Computed values

InGa3Se4 in P3m1, using the InGa3S4 cell parameters; PBE+D3(BJ); directional harmonic mean hole mass ⟨1/m_h*⟩⁻¹ 0.319 m_e
8H-carborundum in P6_3mc, +0.75% strain applied along the [11-20] axis; DFT-PBE; directional harmonic mean hole mass ⟨1/m_h*⟩⁻¹ 0.643 m_e; E_strain 0.827 meV per atom; σ_uniaxial (tensile > 0) 3.352 GPa; vs observed: unstrained SiC (6H, P63mc): hole mass 1 m_e